Within r²SCAN, LiLaNb2O7 [I-4m2] is found to have a density of 4.97 g/cc, a signed distance to the hull of all other phases (positive above) of 73 meV per atom and a cohesion energy of 6.53 eV per atom.
cubic Ca₂InPt [Fm3̄m, #225] was studied in r²SCAN, where its density equals 6.77 g/cc, its signed distance to the hull of all other phases (positive above) equals 166 meV per atom, its cohesion energy equals 3.71 eV per atom and its D(E_F) equals 0.52 per eV per atom.
Within r²SCAN, tetragonal Fe₂Na₂O₅ [P4/nmm, #129] is found to have a density of 3.54 g/cc, a signed distance to the hull of all other phases (positive above) of 91 meV per atom and a cohesion energy of 4.40 eV per atom.
orthorhombic AsLiNa₂ [Cmcm, #63] was studied in r²SCAN+rVV10, where its density equals 2.38 g/cc, its signed distance to the hull of all other phases (positive above) equals 65 meV per atom and its cohesion energy equals 2.31 eV per atom.
rhombohedral CrO₃Ti [R3c, #161] was studied in r²SCAN+rVV10, where its density equals 4.83 g/cc and its cohesion energy equals 6.23 eV per atom.
Within r²SCAN, Fe2P-type GePt₂ is found to have a density of 16.55 g/cc, a signed distance to the hull of all other phases (positive above) of 68 meV per atom, a cohesion energy of 5.44 eV per atom and a D(E_F) of 0.19 per eV per atom.
Nb3Cl8 [P3m1] was studied in r²SCAN+rVV10, where its density equals 3.82 g/cc, its signed distance to the hull of all other phases (positive above) equals -43 meV per atom and its cohesion energy equals 4.45 eV per atom. Experiment gives Nb3Cl8 (hexagonal, P-3m1) a density of 3.87 g/cm³ (X-ray density).
hexagonal C₃TiV₂ [P6₃/mmc, #194] was studied in r²SCAN, where its density equals 5.47 g/cc, its signed distance to the hull of all other phases (positive above) equals 86 meV per atom, its cohesion energy equals 6.79 eV per atom and its D(E_F) equals 0.45 per eV per atom.
Within r²SCAN+rVV10, Cd2SnSe4 [P2221] is found to have a density of 5.36 g/cc, a signed distance to the hull of all other phases (positive above) of 30 meV per atom and a cohesion energy of 2.99 eV per atom.
rhombohedral cesium strontium trifluoride (CsSrF₃) [R3̄c, #167] was studied in r²SCAN, where its density equals 4.30 g/cc, its signed distance to the hull of all other phases (positive above) equals 15 meV per atom and its cohesion energy equals 4.69 eV per atom.
Eu2CuO4 [I4/mmm] was studied in r²SCAN, where its density equals 7.95 g/cc, its signed distance to the hull of all other phases (positive above) equals -18 meV per atom and its cohesion energy equals 5.28 eV per atom.
Within r²SCAN, monoclinic ClO₈Pr₃Si₂ [C2/c, #15] is found to have a density of 5.29 g/cc and a signed distance to the hull of all other phases (positive above) of -22 meV per atom.
Within r²SCAN+rVV10, rhombohedral AgBiC₂O₆ [R3̄, #148] is found to have a density of 5.66 g/cc, a signed distance to the hull of all other phases (positive above) of 20 meV per atom and a cohesion energy of 5.08 eV per atom.
orthorhombic boric oxide (B₂O₃) [Aea2, #41] (without spin polarization) was studied in r²SCAN, where its density equals 3.15 g/cc and its cohesion energy equals 6.70 eV per atom. In experiments on B2O3 (amorphous, vitreous), the density is 1.844 g/cm³ (298 K). In experiments on B2O3 (phase not stated), the cohesive energy is 6.18 eV per atom.
monoclinic Li₂O₄Rb₂Sn [P2₁/c, #14] was studied in r²SCAN, where its density equals 4.10 g/cc, its signed distance to the hull of all other phases (positive above) equals 35 meV per atom and its cohesion energy equals 3.95 eV per atom.
monoclinic Li₄O₈Ti₃ [C2, #5] was studied in r²SCAN, where its density equals 3.57 g/cc, its signed distance to the hull of all other phases (positive above) equals 18 meV per atom and its cohesion energy equals 5.82 eV per atom.
Within r²SCAN+rVV10, tetragonal BiCuGdO₄ [I4mm, #107] is found to have a density of 8.80 g/cc, a signed distance to the hull of all other phases (positive above) of 23 meV per atom and a cohesion energy of 5.25 eV per atom.
orthorhombic AsFeMn₃Sn [Pmm2, #25] was studied in r²SCAN, where its density equals 6.98 g/cc, its cohesion energy equals 3.56 eV per atom and its D(E_F) equals 0.42 per eV per atom.
orthorhombic BaCo₂O₅Y [Pmma, #51] was studied in r²SCAN, where its density equals 6.25 g/cc and its cohesion energy equals 5.67 eV per atom.
monoclinic Ga₂O₁₂Te₂Zn₃ [C2, #5] was studied in r²SCAN, where its density equals 5.81 g/cc and its cohesion energy equals 4.06 eV per atom.
cubic GeRuTa [F4̄3m, #216] was studied in r²SCAN, where its density equals 11.14 g/cc, its signed distance to the hull of all other phases (positive above) equals 199 meV per atom, its cohesion energy equals 6.29 eV per atom and its D(E_F) equals 1.51 per eV per atom.
monoclinic Al₅B₁₁Ca₄O₂₈ [P2, #3] was studied in r²SCAN, where its density equals 3.41 g/cc, its signed distance to the hull of all other phases (positive above) equals 21 meV per atom and its cohesion energy equals 6.59 eV per atom.
Within r²SCAN, orthorhombic As₂Mn₃ [Pmc2₁, #26] is found to have a density of 5.89 g/cc, a signed distance to the hull of all other phases (positive above) of 29 meV per atom, a cohesion energy of 3.50 eV per atom and a D(E_F) of 0.18 per eV per atom.
Within r²SCAN+rVV10, tetragonal As₃Be₂CsMn₂ [P4mm, #99] is found to have a density of 4.86 g/cc, a signed distance to the hull of all other phases (positive above) of 39 meV per atom and a cohesion energy of 3.52 eV per atom.
Within r²SCAN, trigonal GaH₆MgNa [P3̄1c, #163] is found to have a density of 2.06 g/cc, a signed distance to the hull of all other phases (positive above) of 121 meV per atom and a cohesion energy of 2.26 eV per atom.
tetragonal strontium hydride bromide (SrHBr) [P4/nmm, #129] was studied in r²SCAN+rVV10, where its density equals 4.37 g/cc, its signed distance to the hull of all other phases (positive above) equals -53 meV per atom and its cohesion energy equals 3.55 eV per atom. As measured, it has a density of 4.22 g/cm³ (PbClF type, 298 K).
Within r²SCAN+D4, rhombohedral AsGeTe [R3̄m, #166] is found to have a density of 5.89 g/cc and a D(E_F) of 0.057 per eV per atom.
cubic PdSbTm [F4̄3m, #216] was studied in GGA-PBE, where its density equals 9.41 g/cc and its signed distance to the hull of all other phases (positive above) equals -166 meV per atom.
orthorhombic C₂K₂Pd [Fddd, #70] was studied in r²SCAN+rVV10, where its density equals 2.95 g/cc, its signed distance to the hull of all other phases (positive above) equals 41 meV per atom and its cohesion energy equals 4.34 eV per atom.
Cr2SbO6 [P42/mnm] was studied in r²SCAN+U, where its density equals 5.75 g/cc and its D(E_F) equals 0.25 per eV per atom.
monoclinic Ag₂NaS₃Sb [Cc, #9] was studied in r²SCAN+rVV10, where its density equals 4.83 g/cc, its signed distance to the hull of all other phases (positive above) equals 44 meV per atom and its cohesion energy equals 3.25 eV per atom.
Within r²SCAN, ThFeP2 [Cccm] (no spin) is found to have a density of 8.15 g/cc, a cohesion energy of 5.23 eV per atom and a D(E_F) of 0.651 per eV per atom.